Simulation summary

[r²SCAN] OsScGe2 in No. 55: average Bader charge of Sc = 1.56 e, average Bader charge of Os = -0.93 e, average Bader charge of Ge = -0.32 e
[r²SCAN] Pd9Zr2Hf in No. 123: spectral reflectance R(λ) at 450 nm = 68 %, spectral reflectance R(λ) at 550 nm = 62 %, spectral reflectance R(λ) at 633 nm = 58 %, spectral reflectance R(λ) at 650 nm = 57 %
[r²SCAN] Mn23Tm6 in No. 225: Tm 5d electron count per atom (filled states) = 2.3, thulium 5d band centre (filled states only, Fermi level at zero) = -2.05 eV, Mn 3d electron count per atom (filled states) = 5.6, manganese 3d band centre (filled states only, Fermi level at zero) = -3.05 eV
[r²SCAN] CuGeAsSe in No. 160: formation energy from the elements = -0.2 eV atom⁻¹
[HSE] RhTlF6 in No. 12: calculated E_g^dir = 2.65 eV, calculated E_g (with SOC) = 2.63 eV, calculated lowest direct bandgap including spin-orbit interaction = 2.63 eV
[r²SCAN+U] MgCoAs2O7 in P21/c: max. atomic-sphere spin moment m_s = 2.57 Bohr magnetons, E(best non-AM order) − E(best AM order) = -0.3 meV per magnetic atom
[r²SCAN+rVV10] Bi9AlCa11 in No. 45: Al 3p electron count per atom (filled states) = 2.1, Bi 6s electron count per atom (filled states) = 1.8, DOS-weighted average of E − E_VBM over occupied Bi 6s states = -10.42 eV, Bi 6p electron count per atom (filled states) = 4.6, DOS-weighted average of E − E_VBM over occupied Bi 6p states = -1.84 eV
[r²SCAN] AmLi4As2 in No. 166: real part ε_1 of the complex permittivity for 633 nm light = 7.6, imaginary part of the dielectric function at 633 nm = 2.1
[r²SCAN+rVV10] CeNaKBr6 in No. 102: average atomic basin volume of potassium from Bader analysis = 21.3 Å^3, average atomic basin volume of sodium from Bader analysis = 9.9 Å^3, average atomic basin volume of cerium from Bader analysis = 18.8 Å^3, average atomic basin volume of bromine from Bader analysis = 44.1 Å^3
[r²SCAN] NaCN2H in No. 57: m_h* along c = 1.5 mₑ, hole effective mass along b = 11 mₑ, hole eff. mass (a direction) = 24 mₑ
[r²SCAN] CuInZrSeS2 in Cmcm: bulk modulus (K) = 34.8 GPa
[r²SCAN with spin–orbit coupling] NH4AgMoSe4 in P1: band gap E_g including spin-orbit coupling (r2SCAN) = 0.93 eV
[r²SCAN+rVV10] RbKNiH6 in P3m1: electron effective mass m* = 1.10 mₑ
[r²SCAN] CuCoNa2H6 in No. 164: formation energy relative to the convex hull = 0.0 meV per atom, E_coh per atom = 2.69 eV atom⁻¹, calculated density = 2.88 g/cm^3
[r²SCAN+rVV10] Y2I3 in No. 12: cell volume per atom = 39 A^3/atom
[r²SCAN] PaAcSr2As4 in No. 10: bandgap (r2SCAN, SOC not included) = 0.57 eV